First-principles data

With DFT (PBEsol), we obtain for Ga4Sb3Bi (Cm) (Cm order with 46% unlike pairs) an energy relative to the Pm order of 0.023 meV/atom. With GFN1-xTB (tight binding), we obtain for a sheet of W2Mo2S5Se3 a mean electron effective mass of 0.54 electron masses. With DFT (PBE), we obtain for KSn4P3O12 (R3c) (+1.2% biaxial strain in the (0001) plane) a theoretical smallest direct gap of 3.861 eV. With PW91, we obtain for CsNa2 (P6_3/mmc) a density of states within about 0.4 eV of the Fermi level of 0.580 states/eV per atom.